Computed values

Compound; Symmetry; Case; Functional; Remark; Result
amorphous In-Zn-O with In:Zn = 1:5; -; "H atom (neighbours Zn at 1.69 Å (which has 3 O), Zn at 1.76 Å (4 O); nearest O at 2.41 and 2.55 Å) at an O vacancy holding one H (charge 0; as H on metal; the missing O was bonded to 1 In and 2 Zn; nearest metals In at 1.7 Å, Zn at 2.2 Å, Zn at 2.5 Å, Zn at 2.6 Å and Zn at 3.1 Å)"; LAK on r²SCAN geometries; "a learned potential made the glass; this form is never the stable one in HSE06"; atomic s spin population ρs in the PAW sphere 0.015 electrons
aluminium arsenide; -; Au(Al); DFT (r2SCAN); the spin is unsure; "unpaired-spin count for q = -1 1; unpaired-spin count for q = -2 0.0; on-site magnetic moment of Au in the -1 charge state, integrated over the PAW sphere 0.17 μ_B"
amorphous In-Ga-O with In:Ga = 1:1; -; "O atom (bonded to 4 In; 2.67 Å from the defect) at an O vacancy (charge +2; the missing O was bonded to 2 In and 1 Ga; nearest metals In at 2.1 Å, Ga at 2.5 Å, In at 2.6 Å, In at 3.2 Å and In at 3.3 Å)"; HSE06 on r²SCAN geometries; "such values missed their lab check; a learned potential made the glass; includes a lasting rearrangement of the glass"; C_Q (e²qQ/h) of ¹⁷O 3.03 MHz
gas-phase reaction HfCl4 + Si(NH2)4 → Hf(NHSi(NH2)3)Cl3 + HCl; -; "second reactant: a molecular model of an amino group; surface modeled: silicon nitride"; PW6B95-D3(BJ)//ωB97X-D3(BJ); "not checked against measurements; the pair has a much lower bound form, so the molecule may stay on the site instead; the new group bends back onto the metal, which a surface may not allow"; ΔrH(298 K) -4.9 kJ mol⁻¹
Ru(0001)-(2×2) with 0.25 ML of O in hcp sites; -; "surface Ru atom (bonded to 9 Ru, and to Cl of the adsorbate; 1.2 Å below the adsorbate-free surface's top heavy atom; one of 2 alike) beside the adsorbed product of the step MoO2Cl2 → MoO2Cl* + Cl*, θ = 0.99 nm⁻²"; r²SCAN+rVV10; the product may have lower forms; "minimum Ru–Ru bond length 2.57 Å; longest Ru–Ru bond length 2.71 Å; ruthenium–chlorine bond distance to the adsorbate 2.47 Å"
a free-standing (100) film of 6 cation layers cut from polar orthorhombic (Pca21) ZrO2; -; polar axis c, with 2 HCl taken up on each face per 26 Å² cell; HSE06 on r²SCAN+rVV10 geometries; "not checked against measurements; sensitive to the arrangement of H"; "absolute vacuum-level difference between the two surfaces 0.00 eV; ionization potential change ΔI compared with the bare slab (bulk valence band top to vacuum level, both faces averaged) 1.06 eV"
isolated neutral Cd–Ta atom pair; -; b = 0 trajectory on the lowest electronic state found, as a function of relative translational energy; scalar-relativistic LDA; not checked against measurements; "minimum internuclear distance at a collision energy of 300 eV 0.965 Å; minimum internuclear distance at a collision energy of 1000 eV 0.729 Å; minimum internuclear distance at a collision energy of 3000 eV 0.537 Å"
HfF₄ bulk; C2/c; etch reaction HfF4(s) + 3 CH3SH(g) → HfF(SCH3)3(g) + 3 HF(g); RPBE//r²SCAN+rVV10; only r2SCAN+rVV10 has a lab check's verdict; total reaction energy per atom removed 3.45 eV